Computed values

| crystal | symmetry | system | method | volume [Å³ per atom] |
|---|---|---|---|---|
| Cd4Se3S | Pm-3m | +1% biaxial strain in the (001) plane | DFT (PBEsol) | 21.8 |
| TaMoN2 | P3m1, no. 156 | - | PET-OMAD-S (machine-learned potential) | 10.2 |
| SiGe | Pmma | -1% biaxial strain in the (100) plane | DFT (PBEsol) | 20.9 |
| CaIn2AsP | P63mc | - | PBE+D4 | 25.8 |